Hf2ZrO6 (P42/nmc, no. 137)
functional: HSE06
ε_inf: 4.56
frequency of the lowest Γ-point optical mode: 28 cm^-1
maximum phonon frequency ω_max at Γ (with NAC): 738 cm^-1